{"formula": "Ni5GeSi", "sg": "P4/mmm", "xc": "HSE06", "density of states within about 0.4 eV of the Fermi level [states/eV per atom]": 0.194}
{"formula": "Hf4N5", "sg": "I4/m", "case": "B substituting for N (4-fold site), 1 in 20", "xc": "BEEF-vdW", "density of states within about 0.4 eV of the Fermi level [states/eV per atom]": 0.191}
{"formula": "Zr5Rh2Pt", "sg": "Fmmm", "case": "rhodium-site silver (Ag_Rh), substitution level 1/8", "xc": "SOGGA11", "density of states within about 0.4 eV of the Fermi level [states/eV per atom]": 1.086}
{"formula": "Nb3WMn8", "sg": "P3m1", "xc": "HSE06", "density of states within about 0.4 eV of the Fermi level [states/eV per atom]": 0.869}
{"formula": "LaCoNi", "sg": "P-6m2", "case": "neutral cobalt interstitial (Co_i), cell size N_atoms = 24", "xc": "HSE06", "remark": "doubtful: the average over energy may be far from the value at the Fermi level itself, and can even change the other way", "density of states within about 0.4 eV of the Fermi level [states/eV per atom]": 0.404}
{"formula": "Ag3PtCu2Al10", "sg": "Amm2", "xc": "r2SCAN", "density of states within about 0.4 eV of the Fermi level [states/eV per atom]": 0.343, "energy of mixing from Ag2CuAl5 and Pt2CuAl5 in the Cmmm structure [meV/atom]": 9.277}
{"formula": "gamma-CuTi-type TiAg", "case": "titanium-site manganese (Mn_Ti), substitution level 1/16", "xc": "HSE12s", "remark": "doubtful: the cells may be in different spin or electronic states, so their differences needn't come from the stated change", "density of states within about 0.4 eV of the Fermi level [states/eV per atom]": 0.384}
{"formula": "CuNi5Te8", "sg": "I-4m2", "case": "neutral N interstitial, 28-atom cell", "xc": "r2SCAN", "density of states within about 0.4 eV of the Fermi level [states/eV per atom]": 0.544}